InGaZnO4 in a low-density amorphous state at 4.75 g/cm³, O atom (bonded to 2 In and 1 Zn; 3.56 Å from the defect) at interstitial H (charge +1; as a hydroxyl; nearest metals In at 2.6 Å, In at 2.6 Å, In at 3.0 Å, Ga at 3.0 Å and Zn at 3.3 Å)
functional: HSE06 on r2SCAN geometries
remark: such values missed their lab check; a learned potential made the glass
¹⁷O quadrupolar coupling constant C_Q: 5.17 MHz